{"compound": "Lu6Al2O", "space_group": "Fm-3m", "method": "TM", "DOS within ~0.2 eV of EF [states/eV per atom]": 0.808}
{"compound": "tetragonal VRe₂", "space_group": "No. 139", "method": "BEEF-vdW", "DOS within ~0.2 eV of EF [states/eV per atom]": 0.763, "mean Fermi velocity ⟨vF⟩ [10⁵ m/s]": 5.615}
{"compound": "cubic BaAl", "space_group": "No. 221", "method": "DFT-LDA", "DOS within ~0.2 eV of EF [states/eV per atom]": 0.953, "mean Fermi velocity ⟨vF⟩ [10⁵ m/s]": 4.181}
{"compound": "tetragonal HfAu₆Ga", "space_group": "No. 123", "method": "MS0", "DOS within ~0.2 eV of EF [states/eV per atom]": 0.395}
{"compound": "4H-Cu", "space_group": "P63/mmc", "method": "MS-B86bl", "DOS within ~0.2 eV of EF [states/eV per atom]": 0.310, "ΔE vs. FCC [meV per atom]": -0.41}
{"compound": "Zr4Cr", "space_group": "R-3m", "method": "r2SCAN+rVV10", "DOS within ~0.2 eV of EF [states/eV per atom]": 0.889}
{"compound": "cubic Zn₃Cd", "space_group": "No. 221", "method": "r²SCAN", "DOS within ~0.2 eV of EF [states/eV per atom]": 0.307, "direction-averaged ωp [eV]": 11.31, "orientation-averaged ρλ product [10⁻¹⁶ Ω m²]": 6.228}
{"compound": "tetragonal Ni₃CuAl₂", "space_group": "No. 123", "method": "GGA-PBEsol", "DOS within ~0.2 eV of EF [states/eV per atom]": 0.516, "elastic tensor component C11 [GPa]": 179.4, "elastic tensor component C12 [GPa]": 187.1, "elastic tensor component C13 [GPa]": 170.0, "elastic tensor component C33 [GPa]": 216.9, "elastic tensor component C44 [GPa]": 127.5}
{"compound": "tetragonal W₂AlSi₃", "space_group": "No. 99", "method": "r²SCAN", "DOS within ~0.2 eV of EF [states/eV per atom]": 0.326, "direction-averaged ωp [eV]": 3.536, "bare in-plane plasma frequency ωp,ab [eV]": 4.039, "Drude plasma energy ħω_p along the c axis [eV]": 2.208, "orientation-averaged ρλ product [10⁻¹⁶ Ω m²]": 18.72, "ab-plane ρ × λ [10⁻¹⁶ Ω m²]": 14.57}
{"compound": "C15 NbCr₂", "system": "ε_[110] = -2.4%, uniaxial", "method": "HSE", "DOS within ~0.2 eV of EF [states/eV per atom]": 0.574, "strain energy [meV per atom]": 4.423, "longitudinal stress in uniaxial tension (+) or compression (−) [GPa]": -3.917}
{"compound": "trigonal RbMoSeO₆", "space_group": "No. 149", "system": "ε_[112̄0] = +2%, uniaxial", "method": "r²SCAN", "DOS within ~0.2 eV of EF [states/eV per atom]": 0.189, "strain energy [meV per atom]": 1.580, "longitudinal stress in uniaxial tension (+) or compression (−) [GPa]": 2.168}
{"compound": "tetragonal manganese aluminum", "space_group": "No. 123", "method": "GGA-PBEsol", "DOS within ~0.2 eV of EF [states/eV per atom]": 0.996, "mean Fermi velocity ⟨vF⟩ [10⁵ m/s]": 2.691, "spin polarization P close to the Fermi level [%]": -81.92, "largest local magnetic moment (spin contribution) [μB]": 1.821, "measured": "MnAl (τ, P4/mmm): ordered moment 1.94 μB (for Mn)"}